Simulation summary

rhombohedral B5N2As2Sb (space group #160) | GFN1-xTB (tight binding) | atomic volume: 11.2 Å3/atom